Q: What does SevenNet-l3i5 (machine-learned potential) give for monoclinic K3Co2BiO6 (potassium cobalt bismuth oxide) [C2/m] (remark: not the ground state)?
A: The modulus of rigidity (Hill average) is 38.42 GPa, the Young's modulus (Voigt–Reuss–Hill average) is 99.60 GPa, the maximum zone-centre phonon frequency ω_max of the modelled cell is 507.7 cm-1, the VRH Poisson's ratio is 0.296, the aggregate compressional wave velocity V_P is 5.052 km/s and the speed of sound (shear waves, polycrystal) is 2.718 km/s.

Q: What does PBEsol give for CdIn2SnAs4 [I-42m]?
A: The modulus of rigidity (Hill average) is 25.19 GPa, the Young's modulus (Voigt–Reuss–Hill average) is 65.60 GPa, the single-crystal elastic constant C11 is 77.11 GPa, the single-crystal elastic constant C12 is 44.41 GPa, the single-crystal elastic constant C13 is 44.47 GPa and the single-crystal elastic constant C33 is 76.11 GPa.

Q: What does PET-MAD-S 1.6 (machine-learned potential) give for orthorhombic RbLi2H3 (rubidium lithium hydride) [Immm]?
A: The modulus of rigidity (Hill average) is 23.20 GPa, the Young's modulus (Voigt–Reuss–Hill average) is 52.58 GPa and the VRH Poisson's ratio is 0.133.

Q: What does LDA give for Ag2Al2SSe3 [C2]?
A: The modulus of rigidity (Hill average) is 19.94 GPa, the Young's modulus (Voigt–Reuss–Hill average) is 53.78 GPa, the VRH Poisson's ratio is 0.349, the aggregate compressional wave velocity V_P is 4.158 km/s and the speed of sound (shear waves, polycrystal) is 2.003 km/s.

Task: estimate the PET-OMAD-S+D3(BJ) (machine-learned potential) result for cubic NaMgBi intermetallic [F-43m].
Answer: modulus of rigidity (Hill average) 17.33 GPa, Young's modulus (Voigt–Reuss–Hill average) 43.78 GPa, single-crystal elastic constant C11 52.00 GPa, single-crystal elastic constant C12 20.23 GPa, single-crystal elastic constant C44 18.37 GPa and VRH Poisson's ratio 0.263

Q: What does PET-OMat-S (machine-learned potential) give for Ti2CuAl3 [Cmmm]?
A: The modulus of rigidity (Hill average) is 67.72 GPa, the Young's modulus (Voigt–Reuss–Hill average) is 169.4 GPa, the VRH Poisson's ratio is 0.251, the aggregate compressional wave velocity V_P is 6.827 km/s, the speed of sound (shear waves, polycrystal) is 3.938 km/s and the Debye temperature from elastic constants is 525.2 K.

Task: estimate the PET-MAD-S 1.6 (machine-learned potential) result for hexagonal LaCuSn intermetallic [P6_3mc] (remark: doubtful: it relaxed to a cell whose proportions differ from the given one's by over 8%).
Answer: modulus of rigidity (Hill average) 32.98 GPa, Young's modulus (Voigt–Reuss–Hill average) 84.64 GPa, single-crystal elastic constant C11 119.4 GPa, single-crystal elastic constant C12 46.93 GPa, single-crystal elastic constant C13 45.69 GPa and single-crystal elastic constant C33 80.97 GPa

Q: What does PBEsol give for trigonal In6P3BiSb2 [P3m1]?
A: The modulus of rigidity (Hill average) is 21.34 GPa, the Young's modulus (Voigt–Reuss–Hill average) is 55.97 GPa, the single-crystal elastic constant C11 is 81.04 GPa, the single-crystal elastic constant C12 is 35.53 GPa, the single-crystal elastic constant C13 is 29.81 GPa and the single-crystal elastic constant C33 is 92.38 GPa.

Task: estimate the PET-OMAD-S (machine-learned potential) result for tetragonal Cu2HgPbTe4 (copper mercury lead telluride) [I-42m].
Answer: modulus of rigidity (Hill average) 13.35 GPa, Young's modulus (Voigt–Reuss–Hill average) 36.57 GPa, single-crystal elastic constant C11 57.92 GPa, single-crystal elastic constant C12 41.12 GPa, single-crystal elastic constant C13 41.11 GPa and single-crystal elastic constant C33 58.68 GPa

Task: estimate the PET-OMat-S (machine-learned potential) result for rhombohedral LaPtNiSn intermetallic [R3m].
Answer: modulus of rigidity (Hill average) 29.73 GPa, Young's modulus (Voigt–Reuss–Hill average) 79.83 GPa, single-crystal elastic constant C11 145.2 GPa, single-crystal elastic constant C12 77.68 GPa, single-crystal elastic constant C13 54.42 GPa and single-crystal elastic constant C33 111.6 GPa

Q: What does PET-OMat-S (machine-learned potential) give for tetragonal Mg2LaPd2 intermetallic [I4/mmm]?
A: The modulus of rigidity (Hill average) is 15.40 GPa, the Young's modulus (Voigt–Reuss–Hill average) is 42.95 GPa, the single-crystal elastic constant C11 is 79.18 GPa, the single-crystal elastic constant C12 is 60.16 GPa, the single-crystal elastic constant C13 is 56.73 GPa and the single-crystal elastic constant C33 is 108.7 GPa.

Task: estimate the r²SCAN result for ilmenite-type MgSnO3.
Answer: modulus of rigidity (Hill average) 85.88 GPa, Young's modulus (Voigt–Reuss–Hill average) 219.0 GPa, single-crystal elastic constant C11 310.4 GPa, single-crystal elastic constant C12 129.9 GPa, single-crystal elastic constant C13 86.95 GPa and single-crystal elastic constant C33 249.7 GPa

Q: What does PBEsol give for NaSeO4 [P-1]?
A: The modulus of rigidity (Hill average) is 13.62 GPa, the Young's modulus (Voigt–Reuss–Hill average) is 35.14 GPa, the VRH Poisson's ratio is 0.290, the aggregate compressional wave velocity V_P is 3.798 km/s and the speed of sound (shear waves, polycrystal) is 2.067 km/s.

Task: estimate the rVV10 result for trigonal Hf3Pt2SSe9 [P3m1].
Answer: modulus of rigidity (Hill average) 24.26 GPa, Young's modulus (Voigt–Reuss–Hill average) 60.29 GPa, single-crystal elastic constant C11 124.2 GPa, single-crystal elastic constant C12 31.60 GPa, single-crystal elastic constant C13 16.14 GPa and single-crystal elastic constant C33 37.65 GPa

Task: estimate the Stillinger-Weber (force field) result for Hg5S3SeTe [R3m].
Answer: modulus of rigidity (Hill average) 18.99 GPa, Young's modulus (Voigt–Reuss–Hill average) 51.31 GPa, single-crystal elastic constant C11 81.75 GPa, single-crystal elastic constant C12 45.59 GPa, single-crystal elastic constant C13 42.93 GPa and single-crystal elastic constant C33 91.47 GPa

Task: estimate the MACE-MPA-0 (machine-learned potential) result for rhombohedral ScZrP2 (scandium zirconium phosphide) [R-3m].
Answer: modulus of rigidity (Hill average) 82.32 GPa, Young's modulus (Voigt–Reuss–Hill average) 197.3 GPa, single-crystal elastic constant C11 216.1 GPa, single-crystal elastic constant C12 44.27 GPa, single-crystal elastic constant C13 67.84 GPa and single-crystal elastic constant C33 189.9 GPa

Q: What does PBEsol give for cubic V4Co4Si3Ge [P-43m]?
A: The modulus of rigidity (Hill average) is 108.6 GPa, the Young's modulus (Voigt–Reuss–Hill average) is 277.1 GPa, the maximum zone-centre phonon frequency ω_max of the modelled cell is 405.3 cm-1, the enthalpy of mixing ΔH_mix from the F-43m end members VCoGe and VCoSi is 0.500 meV/atom, the VRH Poisson's ratio is 0.276 and the aggregate compressional wave velocity V_P is 7.436 km/s.

Task: estimate the EAM (force field) result for tetragonal Co2Ni3Ag intermetallic [P4/mmm].
Answer: modulus of rigidity (Hill average) 49.64 GPa, Young's modulus (Voigt–Reuss–Hill average) 133.1 GPa, single-crystal elastic constant C11 219.2 GPa, single-crystal elastic constant C12 69.72 GPa, single-crystal elastic constant C13 124.2 GPa and single-crystal elastic constant C33 175.2 GPa

Task: estimate the PBEsol result for triclinic AgTlSnCl3F3 [P1].
Answer: modulus of rigidity (Hill average) 3.87 GPa, Young's modulus (Voigt–Reuss–Hill average) 10.48 GPa, maximum zone-centre phonon frequency ω_max of the modelled cell 504.1 cm-1, enthalpy of mixing ΔH_mix from the P312 end members AgTlSnF6 and AgTlSnCl6 -26.75 meV/atom, VRH Poisson's ratio 0.356 and aggregate compressional wave velocity V_P 1.952 km/s

Task: estimate the SevenNet-0+D3(BJ) (machine-learned potential) result for triclinic Ag2Au2Br3Cl5 [P1].
Answer: modulus of rigidity (Hill average) 3.51 GPa, Young's modulus (Voigt–Reuss–Hill average) 9.63 GPa, maximum zone-centre phonon frequency ω_max of the modelled cell 299.1 cm-1, enthalpy of mixing ΔH_mix from the C2/c end members AgAuCl4 and AgAuBr4 0.282 meV/atom and VRH Poisson's ratio 0.371

Q: What does MACE-MPA-0 (machine-learned potential) give for trigonal Lu3C2 (lutetium carbide) [P-3m1]?
A: The modulus of rigidity (Hill average) is 38.62 GPa, the Young's modulus (Voigt–Reuss–Hill average) is 101.0 GPa, the single-crystal elastic constant C11 is 186.2 GPa, the single-crystal elastic constant C12 is 67.00 GPa, the single-crystal elastic constant C13 is 46.53 GPa and the single-crystal elastic constant C33 is 117.9 GPa.

Q: What does MACE-MPA-0 (machine-learned potential) give for triclinic Cu2PbGe3As6 [P1]?
A: The modulus of rigidity (Hill average) is 16.62 GPa, the Young's modulus (Voigt–Reuss–Hill average) is 45.20 GPa, the maximum zone-centre phonon frequency ω_max of the modelled cell is 240.6 cm-1, the enthalpy of mixing ΔH_mix from the Cc end members CuGe2As3 and CuPb2As3 is 4.629 meV/atom, the VRH Poisson's ratio is 0.360 and the aggregate compressional wave velocity V_P is 3.616 km/s.

Task: estimate the PBEsol result for CuInO2 [C2/m] (remark: doubtful: it relaxed to a cell whose proportions differ from the given one's by over 8%).
Answer: modulus of rigidity (Hill average) 36.85 GPa, Young's modulus (Voigt–Reuss–Hill average) 101.3 GPa, single-crystal elastic constant C11 177.5 GPa, single-crystal elastic constant C12 77.49 GPa, single-crystal elastic constant C13 108.7 GPa and single-crystal elastic constant C33 336.8 GPa

Task: estimate the PET-OMAD-S (machine-learned potential) result for orthorhombic GeSi5 [Cmc2_1].
Answer: modulus of rigidity (Hill average) 42.15 GPa, Young's modulus (Voigt–Reuss–Hill average) 106.4 GPa, VRH Poisson's ratio 0.262, empirically estimated Vickers hardness 6.365 GPa, aggregate compressional wave velocity V_P 6.974 km/s and speed of sound (shear waves, polycrystal) 3.959 km/s